First-principles data

We ran r2SCAN on Mn impurity at the fcc Cu Σ9[1-10](111)/(-1-15) asymmetric tilt grain boundary (Cu-site substitution at the site of greatest compression, GB area per solute 1.00 nm²) (remark: this method missed its lab check) and found that its segregation energy from a substitutional site in bulk Cu (negative if bound) is 0.22 eV.